Calculated properties

When the NbO-type WN(110) surface (d_slab = 6.7 Å) is calculated with rMS-RPBEl, the N(E) within ~0.2 eV of EF is 0.516 states/eV per atom.

We ran DFT (LDA) on TiSn2S2Se4 (C2/m, no. 12) and found that its N(E) within ~0.4 eV of EF is 0.266 states/eV per atom.

We ran PBE0 on NaPrS2 (Fddd, no. 70) and found that its net magnetic moment μ is 0.50 μ_B/atom.

When the (11-20) surface of NiCu3Al3 (R3m) (5.4 Å film) is calculated with DFT-HSE06, the calculated bandgap energy is 0.00 eV.

When a sheet of ordered Zr0.75Ti0.25Te2 (R-3m, no. 166) (2-layer slab) is calculated with DFT (LDA), the calculated bandgap energy is 0.00 eV.

When Zn incorporated on the Ga sublattice (site 3 of 4) in In3Ga4PAs6 (Cm, no. 8) (1 of 12 replaced) is calculated with DFT-HSE06, the calculated largest gap near EF is 0.520 eV and the calculated energy of the lowest unoccupied state relative to the highest occupied state is 0.000 eV.

We ran SCAN on Ge4P5N3 (R3, no. 146) and found that its N(E) within ~0.4 eV of EF is 0.179 states/eV per atom.

We ran DFT-HSE06 on neutral He at an interstitial site in KLiHgF6 (P312, no. 149) (27-atom supercell) (remark: doubtful: the average over energy may be far from the value at the Fermi level itself, and can even change the other way) and found that its N(E) within ~0.4 eV of EF is 0.549 states/eV per atom.

When a neutral In-on-Sn antisite in In9Sn2Bi (P4/mmm) (24-atom cell) is calculated with DFT-r2SCAN (remark: doubtful: the cells may differ in a second way, such as a distortion that only some of them made, so their differences needn't come from the stated change), the maximum host-atom displacement is 0.425 Å.

We ran DFT-PBEsol on Cl incorporated on the O sublattice (3-fold site) in V2O5 (C2/m, no. 12) (1 of 20 replaced) and found that its calculated largest gap near EF is 1.753 eV and its calculated energy of the lowest unoccupied state relative to the highest occupied state is 0.067 eV. As measured, undoped V2O5 (Pmmn) has a band gap of 2.3 eV.

When N incorporated on the O sublattice in NaPt3O4 (Pm-3n, no. 223) (1 of 16 replaced) is calculated with vdW-DF-cx, the N(E) within ~0.4 eV of EF is 0.299 states/eV per atom.

We ran MS0 on the ScIn2AlN4(100) surface (I-4, no. 82) (d_slab = 12.0 Å) and found that its ionization potential (IP) is 5.21 eV.

When the Zr2ZnC(001) surface (Cmcm, no. 63) (d_slab = 4.5 Å) is calculated with AM05 (remark: doubtful: it includes the strain energy of another functional's geometry), the E_surf is 1.87 J m-2.

When the Mg3La2Pd2(100) surface (C2/m, no. 12) (d_slab = 9.6 Å) is calculated with r2SCAN+SOC, the E_vac − EF is 2.92 eV.

When NiAgCu2Al6 (P3m1, no. 156) is calculated with EAM (force field) (remark: without LO-TO splitting), the highest optical phonon frequency at Γ is 304 cm⁻¹.

We ran MACE-MPA-0 (machine-learned potential) on Ag6SnSb (P-6m2, no. 187) and found that its cell volume per atom is 19.8 Å^3/atom.

We ran DFT-HSE06 on the SrMgPd4Sn2(11-20) surface (R-3m, no. 166) (d_slab = 9.0 Å) and found that its E_vac − EF is 3.96 eV.

We ran N12-SX on KH4F5 (C2/c, no. 15) and found that its calculated largest gap near EF is 10.09 eV and its calculated energy of the lowest unoccupied state relative to the highest occupied state is 10.09 eV.

We ran DFT-HSE06 on Sn incorporated on the Ga sublattice (site 3 of 3) in Ca2Cu3ZnGa4 (P-4m2, no. 115) (1 of 16 replaced) (remark: doubtful: the cells may differ in a second way, such as a distortion that only some of them made, so their differences needn't come from the stated change) and found that its substitution energy is -0.16 eV.

We ran DFT-r2SCAN on the (11-20) surface of TaNbCN (P3m1) (7.4 Å film) and found that its E_surf is 2.88 J m-2.

When Zr substituting for Y (next to 2 As and 4 Se) in Y4AsSe3 (I4/mmm) (1 in 16) is calculated with SevenNet-0 (machine-learned potential), the substitution energy is 1.53 eV.

We ran DFT-r2SCAN on Au substituting for Pd in SrPdSb (P63/mmc) (1 in 12) and found that its lattice parameter a is 4.553 Å, its unit-cell edge length c is 18.33 Å, its average of the 3 shortest interatomic distances from the doping site is 2.680 Å and its ΔV_atom/V_atom is 0.529 %.

We ran BEEF-vdW on Gd4PdGa12 (Im-3m, no. 229) and found that its N(E) within ~0.4 eV of EF is 0.390 states/eV per atom and its maximum site-projected spin moment is 6.762 μB.

When the (10-10) surface of Ta2CoAl3 (P63/mmc) (4.4 Å film) is calculated with DFT-r2SCAN (remark: doubtful), the E_vac − EF is 4.24 eV.